compound; symmetry; method; spectral width of the hyperbolic regime [eV]; mean ε2 over 800–2500 nm (interband only, no Drude term)
MgHfZr6; P4/mmm; r2SCAN meta-GGA; 0.00; 50